{"compound": "InGa5Se4S2", "space_group": "Cm", "system": "sheet, 1 layer", "method": "LDA", "remark": "doubtful: it includes the strain energy of another functional's geometry", "formation energy [eV/atom]": -0.57}
{"compound": "chalcopyrite MgSiN2", "space_group": "I-42d", "method": "LDA", "remark": "doubtful: it includes the strain energy of another functional's geometry", "formation energy [eV/atom]": -1.64}
{"compound": "pyrite-type PtP2", "method": "LDA", "remark": "doubtful: it includes the strain energy of another functional's geometry", "formation energy [eV/atom]": -0.77}
{"compound": "MgGe2O5", "space_group": "P-1, No. 2", "method": "PBEsol", "formation energy [eV/atom]": -2.05}
{"compound": "Ti5VN6", "space_group": "C2/m", "method": "r²SCAN", "formation energy [eV/atom]": -1.85}
{"compound": "BO2N", "space_group": "Pmm2, No. 25", "method": "SevenNet-0+D3(BJ) (machine-learned potential)", "formation energy [eV/atom]": -0.76}
{"compound": "In2GaAlS6", "space_group": "Cm", "method": "PBEsol", "formation energy [eV/atom]": -0.68}
{"compound": "Na4ZnHg3As4", "space_group": "I-42m, No. 121", "method": "PET-OMat-S (machine-learned potential)", "formation energy [eV/atom]": -0.21}
{"compound": "Zr4NbN5", "space_group": "C2/m", "method": "WC", "remark": "doubtful: it includes the strain energy of another functional's geometry", "formation energy [eV/atom]": -2.04}
{"compound": "ordered CdSe0.5S0.5", "space_group": "Pmn2_1, No. 31", "method": "PBEsol", "formation energy [eV/atom]": -0.58}
{"compound": "3R-WS2", "measured": "WS2 (hexagonal, P63/mmc): formation enthalpy -259.4 kJ/mol, or -0.8962 eV/atom (298 K)", "method": "MACE-MPA-0+D3(BJ) (machine-learned potential)", "formation energy [eV/atom]": -0.96}
{"compound": "TaMoC2", "space_group": "P-6m2, No. 187", "method": "PET-OMAD-S (machine-learned potential)", "formation energy [eV/atom]": -0.28}